DFT results

MACE-MPA-0 (machine-learned potential) predicts that Zr₃Ga [Pm-3n] has a K_0 of 100 GPa.